[harmonic transition-state theory on r2SCAN+rVV10//rev-vdW-DF2] reaction Cu(acac)2* → Cu(acac)* + acac* on Al-terminated θ-CuAl2(001) precovered with 5.5 CH3 per nm², 1.83 nm² cell, acac: acetylacetonate (remark: the same calculation in rev-vdW-DF2 missed its lab check on clean surfaces' barriers; the saddle has no imaginary mode on a rigid slab; the surface itself rearranges; the layer rearranges into a higher form than its reference, and a lower one may exist; may be too fast, as any rise to the separated fragments isn't counted): log10 of the reactive sticking coefficient at 300 °C, neglecting site blocking by the layer = 0.0
[CCSD(T)//ωB97X-D3(BJ)] gas-phase dissociative ionization e⁻ + Hdmap → CH2NMe2 + CH3CHOH⁺ + 2 e⁻, parent molecule: 1-dimethylamino-2-propanol: reaction threshold energy from thermochemistry at 0 K = 10.16 eV